First-principles data

diamond cubic Si (Fd-3m), S on Si's site next to a vacancy of Si, charge +1, spin 1/2, about Cs symmetry, nucleus: Si with 4 Si at 2.35 to 2.36 Å, 5.89 Å from the atom with the most spin by HSE -> Voronoi atomic spin population ρ 0.015 electrons, l = 0 projected spin population in the atom's PAW sphere 0.001 electrons, local p-channel spin population (PAW-sphere projection) 0.005 electrons